First-principles data

## InGa$_{3}$O$_{6}$ (P6$_{3}$/mcm)
r²SCAN results
net moment: 0.00 μB/atom

## GeIr$_{2}$O$_{6}$ (P2$_{1}$/c)
r²SCAN results
net moment: 0.00 μB/atom

## LaBi$_{3}$O$_{6}$ (C2/c)
r2SCAN+rVV10 results
net moment: 0.00 μB/atom

## Ba$_{5}$NiO$_{2}$ (I4/mmm)
r²SCAN results
remark: the magnetic order is undecided
net moment: 0.18 μB/atom

## SrAg2Bi4 (P-3m1)
r²SCAN results
net moment: 0.00 μB/atom

## ScGaO$_{2}$ (P2$_{1}$/m)
r²SCAN results
net moment: 0.00 μB/atom

## Cd3TeO5 (P3121)
r2SCAN+rVV10 results
net moment: 0.00 μB/atom

## CrMn4C3 (Cmcm)
r²SCAN results
net moment: 1.34 μB/atom